{"compound": "tetragonal Rb2CaF4", "space_group": "I4/mmm", "method": "PBE0", "lowest Γ-point phonon frequency excluding acoustic modes (imaginary reported as negative) [cm⁻¹]": 47.61}
{"compound": "Al4P3As", "space_group": "R3m", "system": "-0.5% biaxial strain in the (0001) plane", "method": "r²SCAN", "lowest Γ-point phonon frequency excluding acoustic modes (imaginary reported as negative) [cm⁻¹]": 74.68, "lattice thermal conductivity at 300 K, averaged over x, y and z [W/m·K]": 58.64, "basal-plane (⊥ c) lattice thermal conductivity at T = 300 K [W/m·K]": 70.26, "mean phonon thermal conductivity κph at 300 K, excluding phonon-isotope scattering [W/m·K]": 58.64}
{"compound": "W2Co", "space_group": "I4/mcm", "method": "EAM (force field)", "lowest Γ-point phonon frequency excluding acoustic modes (imaginary reported as negative) [cm⁻¹]": 132.8}
{"compound": "monoclinic LaScO3 (lanthanum scandate)", "space_group": "P21/m", "method": "r²SCAN", "lowest Γ-point phonon frequency excluding acoustic modes (imaginary reported as negative) [cm⁻¹]": 103.5}
{"compound": "orthorhombic Ti5Ge", "space_group": "Cmmm", "system": "constrained to the Ti5Sn lattice", "method": "PBEsol", "lowest Γ-point phonon frequency excluding acoustic modes (imaginary reported as negative) [cm⁻¹]": 138.2}
{"compound": "trigonal Sc2CuGa3", "space_group": "P3m1", "method": "HSE06", "lowest Γ-point phonon frequency excluding acoustic modes (imaginary reported as negative) [cm⁻¹]": 120.0}
{"compound": "monoclinic LiSeSbS", "space_group": "Pm", "method": "PBEsol", "lowest Γ-point phonon frequency excluding acoustic modes (imaginary reported as negative) [cm⁻¹]": 48.58}
{"compound": "tetragonal TaNb2Bi3", "space_group": "I41md", "method": "PBEsol", "lowest Γ-point phonon frequency excluding acoustic modes (imaginary reported as negative) [cm⁻¹]": 33.86}
{"compound": "trigonal Mg2LaAs2", "space_group": "P-3m1", "method": "BLYP", "lowest Γ-point phonon frequency excluding acoustic modes (imaginary reported as negative) [cm⁻¹]": 109.3}
{"compound": "tetragonal LaRhNiGa2", "space_group": "I-4m2", "method": "PBEsol", "lowest Γ-point phonon frequency excluding acoustic modes (imaginary reported as negative) [cm⁻¹]": 107.5, "basal-plane resistivity due to electron-phonon scattering at 300 K [uOhm cm]": 53.77, "phonon resistivity ρph parallel to c at T = 300 K [uOhm cm]": 19.18, "λ": 0.585, "electronic MFP λe (T = 300 K) [nm]": 4.312}
{"compound": "orthorhombic YZn2Al", "space_group": "Amm2", "method": "PET-OMat-S (machine-learned potential)", "lowest Γ-point phonon frequency excluding acoustic modes (imaginary reported as negative) [cm⁻¹]": 74.61}
{"compound": "orthorhombic Sn2OFBr", "space_group": "Cmme", "system": "shear strain of +5.4% between the [010] and [001] directions", "method": "PBEsol", "lowest Γ-point phonon frequency excluding acoustic modes (imaginary reported as negative) [cm⁻¹]": 48.21, "average electronic part of the relative permittivity": 6.455, "n∞ (orientational average)": 2.541}